Calculated properties

tetragonal zinc tin antimonide (ZnSnSb2) (I-42d), +1.5% [100] uniaxial strain / PET-OMat-S (machine-learned potential) / energy difference ΔE with respect to the unstrained lattice 0.782 meV per atom / σ (uniaxial, tension positive) 0.518 GPa